Computed values

According to RPBE, substitutional W at the Σ5(310)[001] symmetric tilt grain boundary in fcc Cu (0 K tensile test normal to the GB at fixed cross section, one W solute per 0.20 nm² of GB, bicrystal model with 40 sites, 3.6 Å smallest width and 12 Å GB spacing, elongation relative to the clean bicrystal, tension positive) (remark: not fully relaxed) has a tensile stress at 19.5% strain of 10.8 GPa and a tensile stress at 21% strain of 11.1 GPa.